Formula & Symmetry & Case & Theory & Remark & Result \\
\hline
4H-SiC & - & As–H complex (As(Si)–H(i)), quasi-cubic (k) Si site, total magnetic moment 1 μB for q = +1 and 0 μB for q = 0, metastable configuration for q = +1 & DD-r²SCAN & one charge is never the lowest (negative U); such values missed their lab check & emission width at 0 K (electron capture at charge +1) 0.53 eV \\
α-quartz SiO2 & P3221, No. 154 & vacancy–H complex (V(Si)–H(i)), net spin moment: 1 μB for charge 0, 0 μB for charge -1, metastable defect configuration for charge -1 & r2SCAN meta-GGA & such values missed their lab check & emission width at 0 K (electron capture at charge 0) 0.56 eV \\
MgO & Fm-3m & Rh on Mg's site, net spin 1 μB at charge +2 and 0 μB at charge +1 & DD-r²SCAN & such values missed their lab check & emission width at 0 K (electron capture at charge +2) 0.72 eV \\
ZnSe & - & substitutional Ag impurity at the Zn site (Ag(Zn)), total magnetic moment 1 μB for q = 0 and 0 μB for q = -1 & DD-r²SCAN & such values missed their lab check & emission width at 0 K (electron capture at charge 0) 0.14 eV; emission width at 0 K (hole capture at charge -1) 0.13 eV \\
monoclinic HfO2 & P21/c & vacancy of O next to interstitial H, on the O site with 4 Hf neighbours at a mean 2.20 Å, net spin 0 μB at charge -1 and 1 μB at charge -2 & DD-r²SCAN & the host also self-traps holes; such values missed their lab check & emission width at 0 K (hole capture at charge -2) 0.47 eV \\
alpha-Al2O3 & R-3c, No. 167 & interstitial Cu (Cu(i)), total magnetic moment 1 μB for q = +2 and 0 μB for q = +1 & r2SCAN meta-GGA & such values missed their lab check & emission width at 0 K (electron capture at charge +2) 0.79 eV \\
beta-Ga2O3 & C2/m & Au on Ga's site, on the Ga site with 6 O neighbours at a mean 2.00 Å, net spin 0 μB at charge 0 and 1 μB at charge -1 & r2SCAN meta-GGA & the host also self-traps holes; such values missed their lab check & emission width at 0 K (hole capture at charge -1) 0.51 eV \\
Si & - & Pt–S complex (Pt(Si)–S(Si)), total magnetic moment 1 μB for q = +1 and 2 μB for q = 0 & HSE06 hybrid DFT & the spin is unsure; such values missed their lab check & emission width at 0 K (electron capture at charge +1) 0.12 eV \\